Calculated properties

r²SCAN-D4//PBE0-D3(BJ) predicts that the gas-phase reaction PH3 → PH2 + H has a BDE_298 of 332.3 kJ/mol.
rev-vdW-DF2 on r²SCAN+rVV10 geometries predicts that the reaction Si-N + H2O → Si-OH + H-N of one molecule with one Si-N bond in hydrogenated amorphous silicon carbonitride (a-SiCN:H, 39 at.% H, Si36N22C28H54 cell) (at a typical 1.72 Å bond making Si–N–Si angles of 120° and 127°, target Si bonded to 4 N, leaving N to 3 Si) (remark: the same calculation in r2SCAN+rVV10 missed its lab check on reaction energies; the glass is a bond-switching model; other bonds change too; the attacked bond doesn't fully break) has a product-state energy with the free molecule plus empty glass as the zero of energy (negative = more stable) of 0.93 eV.
DLPNO-CCSD(T)/CBS//B3LYP-D4 plus ωB97M-V/SMD solvation predicts that the aqueous cleavage of the Si-C bond of Si(OH)3-CH2OH (a cluster model of a low-k film, as made or after a plasma) by HF2⁻ (with 3 extra explicit water molecules and 1 M etchant, via an associative route) (remark: this method missed its lab check; B3LYP-D4 and ωB97M-V disagree, so the saddle may be misplaced) has a ΔG‡(25 °C, largest rise from reactants or any earlier minimum) of 135.9 kJ/mol and a log₁₀(k_TST/s⁻¹) per bond (25 °C, [etchant] = 1 M) of -11.0.
PBEsol gives diffusion of the Co vacancy along the coincidence interface of Si-terminated CoSi2(111) with Ti(0001) (coincidence lattice with 7:12 surface cells, θ = 10.9°, ε(Ti) = -2.2%, -2.2%) (remark: the same calculation in r2SCAN missed its lab check; an idealized interface; may depend on the cell's width; metastable, as the host can rebuild around the defect; not relaxed in its magnetic state; the interface was relaxed in a higher electronic state) a [-101] migration barrier of 2.59 eV, a [1-21] migration barrier of 2.59 eV, a migration barrier along the easiest direction, referenced to bulk of 0.03 eV and a migration barrier in the easiest direction minus the bulk's, plus the segregation energy of -0.28 eV.
CCSD(T)//ωB97X-D3(BJ) gives PF3⁻ formation from gaseous Ir(CO)(PF3) by electron-induced ion-pair dissociation, leaving Ir(CO)⁺ (remark: not checked against measurements) a minimum energy thermochemically required for the reaction at 0 K of 10.95 eV.
r²SCAN+rVV10 gives a 4-layer stack of BN in Ab Bc Ca Ab stacking (sites labeled bottom to top, uppercase for anions, carriers induced equally by top and bottom gates, Fermi-Dirac occupations at 300 K, frozen geometry, potential in the vacuum above minus that below, each extrapolated to midway between the highest and lowest atoms) (remark: this method missed its lab check) an electrostatic potential step at p = 3×10¹³ cm⁻² of 16.5 mV, an electrostatic potential step at p = 1×10¹³ cm⁻² of 105.5 mV, an electrostatic potential step at p = 0.3×10¹³ cm⁻² of 271.4 mV and a potential step ΔV at zero doping of 362.4 mV.
harmonic transition-state theory on optB88-vdW//rev-vdW-DF2 predicts that SiI2(ads) → SiI(ads) + I(ads) on NiSi(010) (Ni/Si termination, b < a < c) (remark: the same calculation in rev-vdW-DF2 missed its lab check on barriers) has a log10 of the rate constant of the forward reaction in s⁻¹ at 200 °C of 10.3, a log10 of the rate constant of the forward reaction in s⁻¹ at 300 °C of 10.8, a log10 of the rate constant of the forward reaction in s⁻¹ at 400 °C of 11.1, a base-10 logarithm of the per-site reverse rate constant in s⁻¹ at 300 °C and unit coverages of 8.6 and a log10 of the reaction probability per gas-surface collision at 300 °C of 0.0.
HSE06 on r²SCAN+rVV10 geometries gives rock salt ZnO with Ca on 33.3% of the cation sites (stress-free, one quasi-random Zn32Ca16O48 cell) (remark: not checked against measurements) an E_VBM − E_VBM(wurtzite), aligned at the anions of 0.15 eV and a LUMO level relative to the wurtzite phase's LUMO, aligned at the anions of 0.37 eV.